Computed values

Calculations on the intermediate in the aqueous cleavage of the Si-O bond of Si(OH)3-OTi(OH)3 (a cluster model of a silicate of Ti) by acid hydrolysis with H3O⁺ (3 further explicit waters, etchant at 1 mol/L, associative path; at this point: adduct) with ωB97M-V/SMD//B3LYP-D4 yield a WBI(Si–O_leaving) of 0.47, an IAO atomic charge at the Si centre of 1.87 e and a charge of the departing O atom in the intrinsic atomic orbital basis of -0.70 e.
Calculations on the first transition state in the aqueous cleavage of the Si-O bond of SiF-O at a corner of the prism Si6O9, on the edge between its two triangles, whose other corners bear H (a cluster model of SiO2) by OH⁻ (3 further explicit waters, etchant at 1 mol/L, associative path; at this point: Si-O forms and H transfer) with ωB97M-V/SMD//B3LYP-D4 yield a WBI(Si–O_leaving) of 0.72, an IAO atomic charge at the Si centre of 1.98 e, a charge of the departing O atom in the intrinsic atomic orbital basis of -1.00 e and a Wiberg bond index (WBI) for the incipient Si–O bond of 0.12.
With ωB97M-V/SMD//B3LYP-D4, we obtain for the second intermediate in the aqueous cleavage of the Si-O bond of Si(CH3)F2-OSiH3 (a cluster model of a low-k organosilicate) by HF (3 further explicit waters, etchant at 1 mol/L, associative path; at this point: adduct) a WBI(Si–O_leaving) of 0.35, an IAO atomic charge at the Si centre of 1.94 e and a charge of the departing O atom in the intrinsic atomic orbital basis of -0.86 e.
Calculations on the intermediate state in Si-O bond cleavage by H3PO4(aq) in SiO2 modeled as the cluster Si(OSiH3)F2-OSiH3 (no further explicit waters, etchant at 1 mol/L, associative path; at this point: adduct) with ωB97M-V/SMD//B3LYP-D4 yield a WBI(Si–O_leaving) of 0.67, an IAO atomic charge at the Si centre of 1.98 e and a charge of the departing O atom in the intrinsic atomic orbital basis of -1.00 e.
With ωB97M-V/SMD//B3LYP-D4, we obtain for the first transition state in the aqueous cleavage of the Si-O bond of Si(OH)3-OSn(OH)3 (a cluster model of a silicate of Sn) by HF (3 further explicit waters, etchant at 1 mol/L, associative path; at this point: Si-F forms) a WBI(Si–O_leaving) of 0.77, a charge of the departing O atom in the intrinsic atomic orbital basis of -1.04 e and a Wiberg bond index (WBI) for the incipient Si–F bond of 0.27.
With ωB97M-V/SMD//B3LYP-D4, we obtain for the third transition state in the aqueous cleavage of the Si-O bond of Si(C6H5)(OH)2-OSiH3 (a cluster model of a low-k film or a silane's monolayer) by H3PO4 (3 further explicit waters, etchant at 1 mol/L, associative path; at this point: Si-O breaks) a WBI(Si–O_leaving) of 0.19, an IAO atomic charge at the Si centre of 1.80 e and a charge of the departing O atom in the intrinsic atomic orbital basis of -0.87 e.
Calculations on the second transition state in the aqueous cleavage of the Si-O bond of Si(OH)2-O in the ring Si(OH)2O(SiH2O)3 (a cluster model of SiO2) by HF (3 further explicit waters, etchant at 1 mol/L, associative path; at this point: H transfer) with ωB97M-V/SMD//B3LYP-D4 yield a WBI(Si–O_leaving) of 0.65 and a charge of the departing O atom in the intrinsic atomic orbital basis of -1.01 e.
Calculations on the first intermediate in the aqueous cleavage of the Si-O bond of Si(OH)3-OB(OH)2 (a cluster model of borosilicate glass) by H3PO4 with H3O⁺ (3 further explicit waters, etchant at 1 mol/L, its parts already together, associative path; at this point: adduct) with ωB97M-V/SMD//B3LYP-D4 yield a WBI(Si–O_leaving) of 0.56, an IAO atomic charge at the Si centre of 1.89 e and a charge of the departing O atom in the intrinsic atomic orbital basis of -0.87 e.
With ωB97M-V/SMD//B3LYP-D4, we obtain for the second transition-state structure of H2PO4⁻-induced Si-O bond rupture in aqueous Si(CH3)(OH)2-OSi(OH)3 (low-k OSG cluster) (3 further explicit waters, etchant at 1 mol/L, associative path; at this point: Si-O breaks and H transfer) a WBI(Si–O_leaving) of 0.35, an IAO atomic charge at the Si centre of 1.77 e and a charge of the departing O atom in the intrinsic atomic orbital basis of -0.95 e.
Calculations on the second TS in the aqueous Si-O bond-breaking reaction between H3PO4 and the Si(OH)3-OSiH3 cluster model of SiO2 (4 further explicit waters, etchant at 1 mol/L, associative path; at this point: Si-O breaks and H transfer) with ωB97M-V/SMD//B3LYP-D4 yield a WBI(Si–O_leaving) of 0.39, an IAO atomic charge at the Si centre of 1.88 e and a charge of the departing O atom in the intrinsic atomic orbital basis of -0.90 e.
Calculations on the eighth transition state in the aqueous cleavage of the Si-O bond of Si(NH2)2(OH)-OSiH3 (a cluster model of silicon oxynitride) by H3PO4 with H3O⁺ (3 further explicit waters, etchant at 1 mol/L, its parts already together, associative path; at this point: Si-O breaks) with ωB97M-V/SMD//B3LYP-D4 yield a WBI(Si–O_leaving) of 0.16, an IAO atomic charge at the Si centre of 1.83 e and a charge of the departing O atom in the intrinsic atomic orbital basis of -0.87 e.
Calculations on the first transition state in the aqueous cleavage of the Si-O bond of Si(CH3)(OH)2-OH (a cluster model of a low-k organosilicate) by water (3 further explicit waters, in pure water, associative path; at this point: Si-O forms and 2 H transfers) with ωB97M-V/SMD//B3LYP-D4 yield a WBI(Si–O_leaving) of 0.63, an IAO atomic charge at the Si centre of 1.77 e, a charge of the departing O atom in the intrinsic atomic orbital basis of -0.88 e and a Wiberg bond index (WBI) for the incipient Si–O bond of 0.47.